Calculated properties

- Ca₂Pd₃O₈ (No. 166): r2SCAN mean on site force constant (Ca) 149 N/m, mean on site force constant (Pd) 586 N/m, mean on site force constant (O) 220 N/m
- Cs₂BeCrS₄ (No. 70): r²SCAN+rVV10 mean on site force constant (Cs) 28 N/m, mean on site force constant (Be) 110 N/m, mean on site force constant (Cr) 313 N/m, mean on site force constant (S) 129 N/m
- cesium hexafluoroplatinate(IV) (No. 164): r2SCAN mean on site force constant (Cs) 36 N/m, mean on site force constant (Pt) 846 N/m, mean on site force constant (F) 139 N/m
- Sr₂Cu₂ZnO₂Se₂ (No. 139): r2SCAN mean on site force constant (Sr) 101 N/m, mean on site force constant (Cu) 34 N/m, mean on site force constant (Zn) 146 N/m, mean on site force constant (O) 126 N/m, mean on site force constant (Se) 102 N/m
- Mg₂Mn₃O₈ (No. 12): r²SCAN+U mean on site force constant (Mg) 133 N/m, mean on site force constant (Mn) 495 N/m, mean on site force constant (O) 246 N/m
- Cs4CuAgAs2 (C2/m): r²SCAN+rVV10 mean on site force constant (Cs) 29 N/m, mean on site force constant (Cu) 78 N/m, mean on site force constant (Ag) 71 N/m, mean on site force constant (As) 90 N/m
- Cs4RuO4 (C2/m): r²SCAN+rVV10 mean on site force constant (Cs) 48 N/m, mean on site force constant (Ru) 386 N/m, mean on site force constant (O) 143 N/m
- BaSn₃S₆ (No. 11): r²SCAN+rVV10 mean on site force constant (Ba) 80 N/m, mean on site force constant (Sn) 128 N/m, mean on site force constant (S) 99 N/m
- MgSbF₆ (No. 148): r2SCAN mean on site force constant (Mg) 170 N/m, mean on site force constant (Sb) 405 N/m, mean on site force constant (F) 93 N/m
- K₃GeO₃(NH₂) (No. 2): r2SCAN mean on site force constant (K) 47 N/m, mean on site force constant (Ge) 565 N/m, mean on site force constant (O) 190 N/m, mean on site force constant (N) 570 N/m, mean on site force constant (H) 247 N/m
- AgNiF₃ (No. 62): r²SCAN+U mean on site force constant (Ag) 56 N/m, mean on site force constant (Ni) 224 N/m, mean on site force constant (F) 98 N/m
- La4Al2O9 (P21/c): r2SCAN mean on site force constant (La) 194 N/m, mean on site force constant (Al) 460 N/m, mean on site force constant (O) 187 N/m